DFT results

r2SCAN shifted to the HSE06 gap gives monoclinic gallium(III) sulfide a direct absorption edge (α = 1 μm⁻¹) of 3.11 eV, a calculated absorption threshold measured from the band-gap energy of 0.17 eV, a direct absorption edge (α = 10 μm⁻¹) of 4.16 eV, a direct-transition absorption coefficient α(589 nm) of 0.00 per μm and a η_max of an ideal 0.5 μm thick solar cell (direct transitions only) of 3.6 %. r2SCAN+rVV10 shifted to the HSE06 gap gives C11H12ClNO4S (space group P-1) a direct absorption edge (α = 1 μm⁻¹) of 3.78 eV, a calculated absorption threshold measured from the band-gap energy of 0.06 eV, a direct absorption edge (α = 10 μm⁻¹) of 3.95 eV, a direct-transition absorption coefficient α(589 nm) of 0.00 per μm and a η_max of an ideal 0.5 μm thick solar cell (direct transitions only) of 0.3 %. r2SCAN+U+rVV10 shifted to the HSE06 gap gives monoclinic Br₆CrK₃ (space group P2₁/c) a direct absorption edge (α = 1 μm⁻¹) of 3.42 eV, a calculated absorption threshold measured from the band-gap energy of 0.13 eV, a direct absorption edge (α = 10 μm⁻¹) of 3.58 eV, a direct-transition absorption coefficient α(589 nm) of 0.00 per μm and a η_max of an ideal 0.5 μm thick solar cell (direct transitions only) of 1.6 %. r2SCAN+rVV10 shifted to the HSE06 gap predicts that Sn2OF2 (space group C2/m) has a direct absorption edge (α = 1 μm⁻¹) of 3.44 eV, a calculated absorption threshold measured from the band-gap energy of 0.32 eV, a direct absorption edge (α = 10 μm⁻¹) of 3.54 eV, a direct-transition absorption coefficient α(589 nm) of 0.00 per μm and a η_max of an ideal 0.5 μm thick solar cell (direct transitions only) of 1.4 %. r2SCAN+rVV10 shifted to the HSE06 gap predicts that C7H4CuNS2 (space group I-4) has a direct absorption edge (α = 1 μm⁻¹) of 3.28 eV, a calculated absorption threshold measured from the band-gap energy of 0.03 eV, a direct absorption edge (α = 10 μm⁻¹) of 3.33 eV, a direct-transition absorption coefficient α(589 nm) of 0.00 per μm and a η_max of an ideal 0.5 μm thick solar cell (direct transitions only) of 2.3 %. r2SCAN+U shifted to the HSE06 gap gives NaNi4(PO4)3 (space group Pnnm) a direct absorption edge (α = 1 μm⁻¹) of 4.88 eV, a calculated absorption threshold measured from the band-gap energy of 0.44 eV, a direct absorption edge (α = 10 μm⁻¹) of 5.40 eV, a direct-transition absorption coefficient α(589 nm) of 0.00 per μm and a η_max of an ideal 0.5 μm thick solar cell (direct transitions only) of 0.0 %. r2SCAN shifted to the HSE06 gap predicts that orthorhombic AlBaNaS₃ (space group Pnma) has a direct absorption edge (α = 1 μm⁻¹) of 4.34 eV, a calculated absorption threshold measured from the band-gap energy of 0.69 eV, a direct absorption edge (α = 10 μm⁻¹) of 5.04 eV, a direct-transition absorption coefficient α(589 nm) of 0.00 per μm and a η_max of an ideal 0.5 μm thick solar cell (direct transitions only) of 0.1 %. r2SCAN shifted to the HSE06 gap with spin–orbit coupling predicts that LuBi3O6 (space group R-3) has a direct absorption edge (α = 1 μm⁻¹) of 3.25 eV, a calculated absorption threshold measured from the band-gap energy of 0.05 eV, a direct absorption edge (α = 10 μm⁻¹) of 3.57 eV, a direct-transition absorption coefficient α(589 nm) of 0.00 per μm and a η_max of an ideal 0.5 μm thick solar cell (direct transitions only) of 2.5 %. r2SCAN+rVV10 shifted to the HSE06 gap gives monoclinic Rb₃S₆SmTb₂ (space group C2/m) (remark: 4f levels left out) a direct absorption edge (α = 1 μm⁻¹) of 3.76 eV, a calculated absorption threshold measured from the band-gap energy of 0.60 eV, a direct absorption edge (α = 10 μm⁻¹) of 3.84 eV, a direct-transition absorption coefficient α(589 nm) of 0.00 per μm and a η_max of an ideal 0.5 μm thick solar cell (direct transitions only) of 0.3 %. r2SCAN shifted to the HSE06 gap predicts that monoclinic F₈RaY₂ (space group C2/m) has a direct absorption edge (α = 1 μm⁻¹) of 9.57 eV, a calculated absorption threshold measured from the band-gap energy of 0.21 eV, a direct absorption edge (α = 10 μm⁻¹) of 10.43 eV, a direct-transition absorption coefficient α(589 nm) of 0.00 per μm and a η_max of an ideal 0.5 μm thick solar cell (direct transitions only) of 0.0 %. r2SCAN+rVV10 shifted to the HSE06 gap predicts that K2Na2SeS (space group P4mm) has a direct absorption edge (α = 1 μm⁻¹) of 3.30 eV, a calculated absorption threshold measured from the band-gap energy of 0.04 eV, a direct absorption edge (α = 10 μm⁻¹) of 4.21 eV, a direct-transition absorption coefficient α(589 nm) of 0.00 per μm and a η_max of an ideal 0.5 μm thick solar cell (direct transitions only) of 2.1 %. r2SCAN shifted to the HSE06 gap predicts that K2NaSnF8 (space group P2/m) has a direct absorption edge (α = 1 μm⁻¹) of 4.76 eV, a calculated absorption threshold measured from the band-gap energy of 0.37 eV, a direct absorption edge (α = 10 μm⁻¹) of 5.30 eV, a direct-transition absorption coefficient α(589 nm) of 0.00 per μm and a η_max of an ideal 0.5 μm thick solar cell (direct transitions only) of 0.0 %. r2SCAN+rVV10 shifted to the HSE06 gap predicts that trigonal ordered Cs₁.₅K₀.₅AuH₃ (space group P3̄m1) has a direct absorption edge (α = 1 μm⁻¹) of 3.20 eV, a calculated absorption threshold measured from the band-gap energy of 0.37 eV, a direct absorption edge (α = 10 μm⁻¹) of 3.44 eV, a direct-transition absorption coefficient α(589 nm) of 0.00 per μm and a η_max of an ideal 0.5 μm thick solar cell (direct transitions only) of 2.6 %. r2SCAN+U shifted to the HSE06 gap predicts that monoclinic BaF₇TiZn (space group P2₁/c) has a direct absorption edge (α = 1 μm⁻¹) of 6.64 eV, a calculated absorption threshold measured from the band-gap energy of 3.22 eV, a direct absorption edge (α = 10 μm⁻¹) of 7.98 eV, a direct-transition absorption coefficient α(589 nm) of 0.00 per μm and a η_max of an ideal 0.5 μm thick solar cell (direct transitions only) of 0.3 %. r2SCAN+U shifted to the HSE06 gap gives monoclinic BaNiO₈S₂ (space group C2/m) a direct absorption edge (α = 1 μm⁻¹) of 5.86 eV, a calculated absorption threshold measured from the band-gap energy of 0.11 eV, a direct absorption edge (α = 10 μm⁻¹) of 6.52 eV, a direct-transition absorption coefficient α(589 nm) of 0.00 per μm and a η_max of an ideal 0.5 μm thick solar cell (direct transitions only) of 0.0 %. r2SCAN+rVV10 shifted to the HSE06 gap predicts that C14H26AuF6N10Ni2O4P (space group P-1) has a direct absorption edge (α = 1 μm⁻¹) of 3.84 eV, a calculated absorption threshold measured from the band-gap energy of 0.00 eV, a direct absorption edge (α = 10 μm⁻¹) of 3.89 eV, a direct-transition absorption coefficient α(589 nm) of 0.00 per μm and a η_max of an ideal 0.5 μm thick solar cell (direct transitions only) of 0.2 %. r2SCAN shifted to the HSE06 gap predicts that tetragonal rubidium tetrafluoroaluminate (space group I4/mcm) has a direct absorption edge (α = 1 μm⁻¹) of 9.64 eV, a calculated absorption threshold measured from the band-gap energy of 0.24 eV, a direct absorption edge (α = 10 μm⁻¹) of 10.68 eV, a direct-transition absorption coefficient α(589 nm) of 0.00 per μm and a η_max of an ideal 0.5 μm thick solar cell (direct transitions only) of 0.0 %. r2SCAN shifted to the HSE06 gap gives orthorhombic dipotassium cyanurate (space group Cmcm) a direct absorption edge (α = 1 μm⁻¹) of 5.91 eV, a calculated absorption threshold measured from the band-gap energy of 0.02 eV, a direct absorption edge (α = 10 μm⁻¹) of 5.93 eV, a direct-transition absorption coefficient α(589 nm) of 0.00 per μm and a η_max of an ideal 0.5 μm thick solar cell (direct transitions only) of 0.0 %. r2SCAN+U+rVV10 shifted to the HSE06 gap gives monoclinic Cl₄CsKMn (space group P2₁/m) a direct absorption edge (α = 1 μm⁻¹) of 5.62 eV, a calculated absorption threshold measured from the band-gap energy of 0.28 eV, a direct absorption edge (α = 10 μm⁻¹) of 6.57 eV, a direct-transition absorption coefficient α(589 nm) of 0.00 per μm and a η_max of an ideal 0.5 μm thick solar cell (direct transitions only) of 0.0 %. r2SCAN+U shifted to the HSE06 gap predicts that tetragonal CoF₆LiY (space group P4₂nm) has a direct absorption edge (α = 1 μm⁻¹) of 7.71 eV, a calculated absorption threshold measured from the band-gap energy of 2.46 eV, a direct absorption edge (α = 10 μm⁻¹) of 7.95 eV, a direct-transition absorption coefficient α(589 nm) of 0.00 per μm and a η_max of an ideal 0.5 μm thick solar cell (direct transitions only) of 0.0 %. r2SCAN shifted to the HSE06 gap gives TlYBeF6 (space group P21/m) a direct absorption edge (α = 1 μm⁻¹) of 6.86 eV, a calculated absorption threshold measured from the band-gap energy of 0.16 eV, a direct absorption edge (α = 10 μm⁻¹) of 6.90 eV, a direct-transition absorption coefficient α(589 nm) of 0.00 per μm and a η_max of an ideal 0.5 μm thick solar cell (direct transitions only) of 0.0 %. r2SCAN+U shifted to the HSE06 gap predicts that monoclinic lithium hexafluorovanadate(III) (space group C2/c) has a direct absorption edge (α = 1 μm⁻¹) of 7.11 eV, a calculated absorption threshold measured from the band-gap energy of 3.47 eV, a direct absorption edge (α = 10 μm⁻¹) of 7.21 eV, a direct-transition absorption coefficient α(589 nm) of 0.00 per μm and a η_max of an ideal 0.5 μm thick solar cell (direct transitions only) of 0.2 %. r2SCAN+rVV10 shifted to the HSE06 gap predicts that La2MgS4 (space group Pnma) has a direct absorption edge (α = 1 μm⁻¹) of 3.88 eV, a calculated absorption threshold measured from the band-gap energy of 0.17 eV, a direct absorption edge (α = 10 μm⁻¹) of 4.24 eV, a direct-transition absorption coefficient α(589 nm) of 0.00 per μm and a η_max of an ideal 0.5 μm thick solar cell (direct transitions only) of 0.2 %. r2SCAN shifted to the HSE06 gap gives triclinic AsBiO₅Sr (space group P1̄) a direct absorption edge (α = 1 μm⁻¹) of 4.96 eV, a calculated absorption threshold measured from the band-gap energy of 0.38 eV, a direct absorption edge (α = 10 μm⁻¹) of 5.25 eV, a direct-transition absorption coefficient α(589 nm) of 0.00 per μm and a η_max of an ideal 0.5 μm thick solar cell (direct transitions only) of 0.0 %. r2SCAN shifted to the HSE06 gap gives CaAlSiO4F (space group C2/c) a direct absorption edge (α = 1 μm⁻¹) of 8.08 eV, a calculated absorption threshold measured from the band-gap energy of 0.81 eV, a direct absorption edge (α = 10 μm⁻¹) of 8.67 eV, a direct-transition absorption coefficient α(589 nm) of 0.00 per μm and a η_max of an ideal 0.5 μm thick solar cell (direct transitions only) of 0.0 %. r2SCAN shifted to the HSE06 gap gives Ga10Si2O19 (space group Cmc21) a direct absorption edge (α = 1 μm⁻¹) of 4.68 eV, a calculated absorption threshold measured from the band-gap energy of 0.53 eV, a direct absorption edge (α = 10 μm⁻¹) of 5.94 eV, a direct-transition absorption coefficient α(589 nm) of 0.00 per μm and a η_max of an ideal 0.5 μm thick solar cell (direct transitions only) of 0.0 %. r2SCAN+rVV10 shifted to the HSE06 gap predicts that triclinic GePuRbS₄ (space group P1̄) has a direct absorption edge (α = 1 μm⁻¹) of 2.89 eV, a calculated absorption threshold measured from the band-gap energy of 0.02 eV, a direct absorption edge (α = 10 μm⁻¹) of 4.52 eV, a direct-transition absorption coefficient α(589 nm) of 0.00 per μm and a η_max of an ideal 0.5 μm thick solar cell (direct transitions only) of 5.7 %. r2SCAN+rVV10 shifted to the HSE06 gap predicts that monoclinic ordered AlSI₀.₅Cl₀.₅ (space group Cm) has a direct absorption edge (α = 1 μm⁻¹) of 4.36 eV, a calculated absorption threshold measured from the band-gap energy of 1.59 eV, a direct absorption edge (α = 10 μm⁻¹) of 5.45 eV, a direct-transition absorption coefficient α(589 nm) of 0.00 per μm and a η_max of an ideal 0.5 μm thick solar cell (direct transitions only) of 0.6 %. r2SCAN+rVV10 shifted to the HSE06 gap predicts that In(TeO3)Br (space group P21/c) has a direct absorption edge (α = 1 μm⁻¹) of 4.31 eV, a calculated absorption threshold measured from the band-gap energy of 0.12 eV, a direct absorption edge (α = 10 μm⁻¹) of 4.68 eV, a direct-transition absorption coefficient α(589 nm) of 0.00 per μm and a η_max of an ideal 0.5 μm thick solar cell (direct transitions only) of 0.0 %. r2SCAN+rVV10 shifted to the HSE06 gap predicts that orthorhombic Cl₇Ga₂In (space group Pna2₁) has a direct absorption edge (α = 1 μm⁻¹) of 4.85 eV, a calculated absorption threshold measured from the band-gap energy of 0.26 eV, a direct absorption edge (α = 10 μm⁻¹) of 5.01 eV, a direct-transition absorption coefficient α(589 nm) of 0.00 per μm and a η_max of an ideal 0.5 μm thick solar cell (direct transitions only) of 0.0 %. r2SCAN shifted to the HSE06 gap gives olivine-type Cd2GeO4 (space group Pnma) a direct absorption edge (α = 1 μm⁻¹) of 3.57 eV, a calculated absorption threshold measured from the band-gap energy of 0.75 eV, a direct absorption edge (α = 10 μm⁻¹) of 4.28 eV, a direct-transition absorption coefficient α(589 nm) of 0.00 per μm and a η_max of an ideal 0.5 μm thick solar cell (direct transitions only) of 1.3 %. r2SCAN+rVV10 shifted to the HSE06 gap gives Na10Se4S (space group I4/m) a direct absorption edge (α = 1 μm⁻¹) of 3.14 eV, a calculated absorption threshold measured from the band-gap energy of 0.01 eV, a direct absorption edge (α = 10 μm⁻¹) of 3.93 eV, a direct-transition absorption coefficient α(589 nm) of 0.00 per μm and a η_max of an ideal 0.5 μm thick solar cell (direct transitions only) of 3.1 %.